DFT results

Formula; Theory; d(Si–O) at the transition state for the bond being cleaved [Å]; Modulus of the imaginary harmonic frequency of the transition structure on a rigid slab [1/cm]; Total net Bader charge of the adsorbed species in the TS geometry [e]; ZPE(TS) − ZPE(reactant state) [eV]
reaction cyclo[C(CF3)CHC(CF3)OSiO]* → SiOC(CF3)(CHC(CF3)(O))* on Ir(211); rev-vdW-DF2; 2.30; 61; 0.29; -0.02